Computed values

* Zn8AuPt2 (Immm): DFT-r2SCAN CIELAB lightness L* 87, redness (a*) 0.00, CIELAB b* (+ yellow, − blue) 14, CIE 1976 a,b chroma 14
* C5H5F3N2O3 (P2_1/c): r2SCAN+rVV10 shifted to the HSE06 gap refractive index at 589 nm at 38° to the c axis 1.50, index of refraction along b at a wavelength of 589 nm 1.69, refractive index at 589 nm for light polarized at 34° to a 1.81